compound; system; functional; remark; result
the gas-phase protolysis SiH2I2 + CH3SH → SiHI2SCH3 + H2; -; CCSD(T)//ωB97X-D3(BJ); "the same calculation in ωB97M-V missed its lab check on activation energies; its basis overbinds saddles with such heavy atoms, so the barrier is probably too low"; activation enthalpy at 298 K (from separated reactants, singlet path) 174.0 kJ/mol
gas-phase reaction Ir[MeC(NMe)2](CO)2 + Cl → Ir(CH3NC(CH3)NCH2)(CO)2 + HCl; Me-amd: N,N'-dimethylacetamidinate; PBE0-D3(BJ)//ωB97X-D3(BJ); the same calculation in ωB97M-V missed its lab check on activation energies; activation enthalpy at 298 K (from separated reactants, doublet path) -69.2 kJ/mol
gas-phase ligand exchange between BBr(CH3)2 and Al(CH3)3 to form B(CH3)3 and Al(CH3)2Br; -; CCSD(T)//ωB97X-D3(BJ); "not checked against measurements; its basis overbinds saddles with such heavy atoms, so the barrier is probably too low"; activation enthalpy at 298 K (from separated reactants, singlet path) -22.6 kJ/mol
the gas-phase protolysis GaH2(C2H5) + H2 → GaH3 + C2H6; -; r2SCAN-D4//ωB97X-D3(BJ); the same calculation in ωB97M-V missed its lab check on activation energies; activation enthalpy at 298 K (from separated reactants, singlet path) 103.7 kJ/mol
GeH3OCH3 + CH3OH → GeH2(OCH3)2 + H2 (gas-phase protonolysis); -; ωB97M-V//ωB97X-D3(BJ); this method missed its lab check on activation energies; activation enthalpy at 298 K (from separated reactants, singlet path) 137.1 kJ/mol
oxidative addition reaction MoBr4 + CH3OH → MoH(CH3O)Br4 in the gas phase; -; PBE0-D3(BJ)//ωB97X-D3(BJ); "the same calculation in ωB97M-V missed its lab check on activation energies; spin-contaminated"; activation enthalpy at 298 K (from separated reactants, singlet path) 184.4 kJ/mol
gas-phase reaction Rh[MeC(NMe)2](CO)2 + Br → Rh(CH3NC(CH2)NCH3)(CO)2 + HBr; Me-amd: N,N'-dimethylacetamidinate; PW6B95-D3(BJ)//ωB97X-D3(BJ); "the same calculation in ωB97M-V missed its lab check on activation energies; the saddle lies below the separated products"; activation enthalpy at 298 K (from separated reactants, doublet path) 27.7 kJ/mol
the gas-phase abstraction Cu(hfac)(cod) + H → Cu(cyclo[CH2CH2CHCHCH2CHCHCH])(hfac) + H2; cod: 1,5-cyclooctadiene, hfac: hexafluoroacetylacetonate; r2SCAN-D4//ωB97X-D3(BJ); the same calculation in ωB97M-V missed its lab check on activation energies; activation enthalpy at 298 K (from separated reactants, doublet path) -16.7 kJ/mol
reaction of InCl3 with Si2Cl6 to form In(SiCl3)Cl2 and SiCl4 in the gas phase; -; PW6B95-D3(BJ)//ωB97X-D3(BJ); not checked against measurements; activation enthalpy at 298 K (from separated reactants, singlet path) 122.7 kJ/mol
gas-phase abstraction Mo((CH3)3CN)2Cl2 + SiCl3 → Mo((CH3)3CN)2Cl + SiCl4; -; PW6B95-D3(BJ)//ωB97X-D3(BJ); the same calculation in ωB97M-V missed its lab check on activation energies; activation enthalpy at 298 K (from separated reactants, doublet path) -7.2 kJ/mol
gas-phase ligand exchange Ti(N(CH3)2)4 + BCl3 → Ti(N(CH3)2)3Cl + BCl2N(CH3)2; -; PBE0-D3(BJ)//ωB97X-D3(BJ); not checked against measurements; activation enthalpy at 298 K (from separated reactants, singlet path) -114.9 kJ/mol
gas-phase reaction CH2CCHNH2 → CHCCHNH + H2; -; PBE0-D3(BJ); the same calculation in ωB97M-V missed its lab check on main-group barriers; "activation enthalpy at 298 K (one step) 297.2 kJ/mol; activation entropy at 298 K and 1 bar (one step) -14 J/(mol K)"
gas-phase ligand exchange Cu(acac)2 + Al(CH3)3 → Cu(acac)(CH3) + Al(acac)(CH3)2; acac: acetylacetonate; PBE0-D3(BJ)//ωB97X-D3(BJ); not checked against measurements; activation enthalpy at 298 K (from separated reactants, doublet path) -1.5 kJ/mol
formation of RhH(Me-amd)(CH3)(CO)2 from Rh(Me-amd)(CO)2 and CH4 by gas-phase oxidative addition; Me-amd: N,N'-dimethylacetamidinate; r2SCAN-D4//ωB97X-D3(BJ); the same calculation in ωB97M-V missed its lab check on activation energies; activation enthalpy at 298 K (from separated reactants, singlet path) 148.3 kJ/mol
the gas-phase oxidative addition CuCp + SiH2Cl2 → Cu(SiH2Cl)CpCl; -; CCSD(T)//ωB97X-D3(BJ); "the same calculation in ωB97M-V missed its lab check on activation energies; its basis overbinds saddles with such heavy atoms, so the barrier is probably too low"; activation enthalpy at 298 K (from separated reactants, singlet path) -58.5 kJ/mol
gas-phase abstraction channel Ni(tmeda)Cl2 + NH2 → Ni(CH3N(CH2)CH2CH2N(CH3)CH3)Cl2 + NH3; tmeda: tetramethylethylenediamine; PBE0-D3(BJ)//ωB97X-D3(BJ) (ωB97X-V for some structures); "the same calculation in ωB97M-V missed its lab check on activation energies; spin-contaminated"; activation enthalpy at 298 K (from separated reactants, doublet path) 26.3 kJ/mol